First-principles data

UNi4Sn (F-43m, no. 216) by r²SCAN → N(E_F) 0.89 per eV per atom
Y4ZnTe (Pnma, no. 62) by r²SCAN → N(E_F) 0.78 per eV per atom
HfZrSbAs (P6_3mc, no. 186) by r²SCAN → N(E_F) 0.26 per eV per atom
Y3CoSn (P21/m) by r²SCAN → N(E_F) 0.44 per eV per atom
Ti6Rh7Al16 (Fm-3m, no. 225) by r²SCAN → N(E_F) 0.54 per eV per atom
V5Mn (C2/m, no. 12) by r²SCAN → N(E_F) 1.02 per eV per atom
YZr2Cu4Si4 (Immm, no. 71) by r²SCAN → N(E_F) 0.41 per eV per atom
La7C2Bi3 (Cmmm, no. 65) by r2SCAN+rVV10 → N(E_F) 0.60 per eV per atom